formula & symmetry & case & theory & remark & result \\
\hline
one Au atom on free-standing monolayer h-BN with a six-atom hole (one ring) whose 6 rim atoms each carry one H & - & - & rev-vdW-DF2 on r2SCAN+rVV10 geometries & the same calculation in r2SCAN+rVV10 missed its lab check & E$_{sheet}$ + E$_{free}$ atom − E$_{sheet}$+atom at the most stable site 0.47 eV; E$_{TS}$ (through-sheet penetration, free atom = 0) 0.20 eV; lowest-energy-site energy with respect to an adatom on the pristine monolayer -0.10 eV; energy relative to an adatom on the pristine sheet at the transition state for passing through 0.56 eV \\
CHOH adsorbed on Ir(211) & - & - & rev-vdW-DF2 & - & minimum adsorbate–surface C–Ir distance 2.09 angstrom; C-H bond length of the adsorbed species 1.10 angstrom; C-O bond length of the adsorbed species 1.35 angstrom; O-H bond length of the adsorbed species 0.99 angstrom \\
gaseous GeMe3(OAc)⁻ & - & doublet, in loosely held pieces, anion of: (acetato)trimethylgermane & ωB97X-D3(BJ) & the ion is at best metastable & closest Ge-C distance 1.962 angstrom; closest Ge-O distance 3.281 angstrom \\
Hf(OMe)4 adsorbed on amorphous HfO2 with 6.7 OH per nm² & - & coverage 0.84 per nm², intact & ωB97M-V//r2SCAN+rVV10 & not checked against measurements; one small patch, and a learned potential made the glass; counts from the monomer, though the vapour can be largely dimers & adsorbate binding energy E$_b$ (more negative = stronger binding) -3.63 eV \\
Al_In point defect in suspended monolayer InSe & - & - & dielectric-dependent range-separated hybrid r2SCAN & the defect holds the carrier little better than the perfect sheet does; a charge is only barely stable; such values missed their lab check & (2+/+) charge transition level above the VBM -0.11 eV; (2+/+) charge transition level below the CBM 3.28 eV; vacuum-referenced (+2/+1) charge transition level -7.05 eV; (+/0) charge transition level above the VBM 0.30 eV; (+/0) charge transition level below the CBM 2.88 eV; vacuum-referenced (+1/0) charge transition level -6.64 eV \\
metal-insulator-metal stack (amorphous HfO$_2$, TiN(001) electrodes, O excess of 5.2 atoms/nm²) & - & O atom (bonded to 2 Hf at 1.95 to 1.96 Å with an angle of 141°; 4.5 Å into the amorphous HfO2 from the electrode's outer plane) in a stack & LAK ΔSCF on r2SCAN geometries & atoms' shifts narrowly missed their lab check; one small model of the interface; the stack has a lower, rebuilt form; the shift's zero is unsure by a few tenths of an eV & O 1s XPS chemical shift referenced to the average binding energy of amorphous HfO$_2$ sites 3 to 5.5 Å from the metal -0.58 eV \\
LaNiSi & I4$_1$md & r2SCAN structure & r2SCAN with spin–orbit coupling & - & (ρ₀λ)_a, constant mean free path 17.4 ×10⁻¹⁶ Ω m²; ρλ along the c axis at constant λ 32.9 ×10⁻¹⁶ Ω m²; ρ·λ (constant-MFP model, with ρ taken as 3/Tr σ) 20.7 ×10⁻¹⁶ Ω m² \\
H-covered Si(001)-2×1 with unrebonded SB steps & - & reaction PH3(g) + H* → PH2* + H2(g) (exchange with a surface group; the two bonds swap partners) at a surface Si atom at a step's edge, 4.73 nm² cell & RPBE//r2SCAN+rVV10 & not checked against measurements & activation barrier relative to the adsorbed state 2.37 eV; TS energy vs. separated reactants 2.49 eV; reverse barrier from the adsorbed products 2.11 eV; overall activation energy, largest rise from any state to a later one, with desorption included 2.49 eV \\
gaseous AlC2H8N in the saturated vapor over solid Al3(NMe2)3H6 & - & molecular crystal, space group P21/c, 4 formula units per primitive cell & r2SCAN-D4//rev-vdW-DF2 & the same calculation in rev-vdW-DF2 missed its lab check on differences between like compounds; melting and decomposition are ignored; this method overstates metal-organics' vapor pressures, on average over tenfold & vapour-phase mole fraction at the temperature where the vapour pressure reaches 1 Torr 3.8e-10 \\
wurtzite AlN with Zn on 25% of the cation sites and Sn on 25% of the cation sites & - & stress-free, one quasi-random Al24Zn12Sn12N48 cell & r2SCAN+rVV10 & - & cell volume per cation 23.67 Å^3; axial ratio 1.614; mean wurtzite u value 0.3789 \\
4H-SiC & P63mc & Te on C's site, 4H polytype, quasi-cubic (k) C site, neutral & r2SCAN + T-matrix & not checked against measurements & resonance frequency for phonon scattering 4.0 THz \\
the gas-phase reaction GaF3 + H2O → GaF2(OH) + HF & - & - & transition-state theory on PBE0-D3(BJ) & not checked against measurements; the saddle lies below the separated products; the reactants first form a complex; the barrier from the reactants' complex may be much higher & log10(k′/s⁻¹), with k′ the pseudo-first-order rate constant at 100 Pa co-reactant and 200 °C 5.8; log10(k′/s⁻¹), with k′ the pseudo-first-order rate constant at 100 Pa co-reactant and 300 °C 6.1; log10(k′/s⁻¹), with k′ the pseudo-first-order rate constant at 100 Pa co-reactant and 400 °C 5.7 \\